Computed values

Crystal & Case & Theory & Remark & Valence band maximum below the vacuum level [eV] \\
\hline
bismuth tellurochloride & isolated sheet, uniaxial strain of +1.6% parallel to the shortest primitive vector & PBE+D3 & doubtful & 6.01 \\